Calculated properties

r2SCAN+rVV10 predicts that the band of the rock of CH3 bonded to C (mixed with the C-C stretch of CH3 bonded to C; the 2nd highest in wavenumber of 3 such; 5 modes per cell) at the reacting site after the step O-H* + Mo(NtBu)2(NMe2)2 → O-Mo(NtBu)2(NMe2)* + HNMe2 on α-cristobalite SiO2(101) with a single-silanol density of 4.9 nm⁻² (1.6 nm² cell) (remark: such values missed their lab check in r2SCAN+rVV10; the product may have lower forms) has a lowest harmonic normal-mode frequency within the band of 920 cm^-1 and a position of the band's highest-lying mode in the harmonic approximation of 959 cm^-1.
r2SCAN+rVV10 predicts that the band of the antisymmetric C-H stretch of CH3 bonded to Pt (6 modes per cell) at the reacting site after the step Pt(MeCp)Me3 → C9H15Pt* + H* (Pt(MeCp)Me3 dissociates at a C-H bond of the ring's methyl) on Ru(0001), with a quarter layer of O in hcp hollows (2×2) (1.0 nm² cell) (remark: such values missed their lab check in r2SCAN+rVV10; the product may have lower forms) has a lowest harmonic normal-mode frequency within the band of 3087 cm^-1 and a position of the band's highest-lying mode in the harmonic approximation of 3129 cm^-1.